A neutral Cd vacancy (VCd) in CdZn2S3 in Cc (Cd-rich) was studied in r2SCAN+rVV10, where its energy of formation equals 4.26 eV.
Interstitial Sc in SiSeS in P21/c was studied in r2SCAN+rVV10, against HSE06's band edges, where its EC − ED equals 1.43 eV, its energy of the defect's acceptor level (E_VBM = 0) equals 2.26 eV and its depth of the defect's deepest level from the nearer band edge equals 1.43 eV.
ScAl(BO3)2 in R-3 was studied in HSE, where its volume equals 8.9 Å^3/atom.
RbNdS2 in R-3m was studied in G0W0 with the Bethe-Salpeter equation (from r2SCAN) (remark: 4f levels left out), where its G0W0-BSE energy of the first direct exciton equals 4.08 eV and its calculated electron–hole binding energy counted in the optical gap E_opt equals 0.43 eV.
Within r²SCAN, Sc6Rh2In in Immm is found to have a volume of 21.3 Å^3/atom.
Ti2ZnN in Cmcm was studied in r²SCAN, where its DFT-r2SCAN adsorption energy of atomic hydrogen equals -0.70 eV.
a (110)-oriented alpha-Cu2As2O7 surface was studied in r²SCAN, where its DFT-r2SCAN adsorption energy of atomic hydrogen equals -0.76 eV.
Within G0W0 with spin-orbit coupling, Ag2GaAlSe4 in I-4 is found to have a calculated bandgap of 2.01 eV.
Within r2SCAN+rVV10, Au5Sn4 in C2/m (ISPIN = 1) is found to have a volume of 22.0 Å^3/atom.
Within r2SCAN+rVV10, MnRh2Te4 in C2/m is found to have a magnetization M of 0.00 Bohr magnetons per atom.
Ba3OSe2 in C2/c was studied in an optimally tuned hybrid (PBE-based, with a spin-orbit correction), where its excess of the minimum direct energy gap over Eg as predicted by the optimally tuned hybrid equals 0.05 eV.
The (111) surface of Hf2N in P42/mnm was studied in r²SCAN, where its DFT-r2SCAN adsorption energy of atomic hydrogen equals -1.36 eV, its DFT-r2SCAN adsorption energy of atomic chlorine equals -2.97 eV and its r2SCAN adsorption energy of H relative to that of Cl equals 1.61 eV.